r2SCAN predicts that a C substitutional on Ti in anatase TiO$_{2}$ (remark: this charge state isn't settled) has a C site-projected magnetic moment inside the PAW augmentation sphere, defect charge +3 of 0.00 μB. r2SCAN gives a C substitutional on Al in sapphire (Al$_{2}$O$_{3}$) (remark: this charge state isn't settled) a C site-projected magnetic moment inside the PAW augmentation sphere, defect charge 0 of 0.51 μB, a C site-projected magnetic moment inside the PAW augmentation sphere, defect charge -2 of 0.18 μB and a C site-projected magnetic moment inside the PAW augmentation sphere, defect charge -4 of 0.33 μB. r²SCAN+rVV10 predicts that the C interstitial in trigonal Te (remark: the spin is unsure; a lower state may be missing) has a C site-projected magnetic moment inside the PAW augmentation sphere, defect charge -1 of 0.28 μB.